Calculated properties

compound; symmetry; system; method; remark; result
rhombohedral Ni2Co4Fe; R3m; -; MACE-MPA-0 (machine-learned potential); -; "shear modulus (VRH average) 75.33 GPa; Young's modulus E in the Hill approximation 198.1 GPa; elastic modulus C11 320.9 GPa; elastic modulus C12 122.3 GPa; elastic modulus C13 91.23 GPa; elastic modulus C33 350.5 GPa"
MgCdSn4O6; Cm; neutral O vacancy (next to 1 Mg and 3 Sn), 36-atom cell, from the pure elements; SevenNet-0 (machine-learned potential); doubtful: it includes the strain energy of another functional's geometry; defect formation energy 3.40 eV
Pb2ZnHgTe4; P2/m; -; PBEsol; -; atomic volume 28.9 Å³ per atom
orthorhombic SnTiBa2O6; Pmm2; As_O center (site 1 of 5), 1 in 24; PBEsol; -; "total spin moment per cell 1 μ_B; largest on-site spin moment 0.365 μ_B"
NaScPb2O6; R3; neutral O vacancy (site 1 of 2), 30-atom cell; HSE12; -; "calculated maximum gap around the Fermi energy 1.376 eV; calculated E_LUMO − E_HOMO 1.376 eV"
Fe4Rh5Cu; P4/mmm; (101) surface, 11.7 Å film; HISS; -; WF 3.84 eV
orthorhombic ordered Rb0.5K0.5C; Pnma; (010) slab, 14.3 Å film; SCAN+rVV10; -; calculated minimum direct band gap 3.111 eV
tetragonal NiRb2Br5; I4mm; (100) slab, 11.1 Å film; PBEsol; -; largest on-site spin moment 0.663 μ_B